## Ba2SO (space group Pmma, No. 51), P2/m ordering, 50% unlike pairs
LDA results
remark: doubtful: it includes the strain energy of another functional's geometry
energy relative to the Pnnm order: -19.32 meV/atom